First-principles data

- Ru on the Si site at the (112)[1-10] symmetric tilt grain boundary in C11b MoSi2, 0.82 nm² per solute atom: PBEsol (remark: not checked against measurements; the solute relaxes over 1 Å off that site) E_seg,min (from a substitutional site in bulk MoSi2, negative if bound) -2.56 eV